DFT results

trigonal Hf3TiP4 [P3m1]; DFT-PBEsol; bulk modulus: 153 GPa
orthorhombic SnGe2SiO8 [Cmmm]; DFT-r2SCAN; bulk modulus: 250 GPa